First-principles data

HSE06 on r2SCAN geometries gives an O atom (bonded to 1 In, 2 Ga and 1 Zn; 3.28 Å from the defect) at interstitial H (charge -1; as a hydroxyl; nearest metals Zn at 2.4 Å, Ga at 2.5 Å, Zn at 3.0 Å, In at 3.2 Å and Ga at 3.3 Å) in amorphous multicomponent oxide with In, Ga and Zn cations in a mole ratio of 4:2:3 (remark: such values missed their lab check; a learned potential made the glass; it may ionize in a larger cell; metals trap two of the electrons, and in HSE06 such forms are almost never as stable as charge +1; includes a lasting rearrangement of the glass) a ¹⁷O QCC (C_Q) of -2.49 MHz.